SbGaSe2Te [R3m], under 8 GPa / DFT-LDA / volume per atom: 22 Å³/atom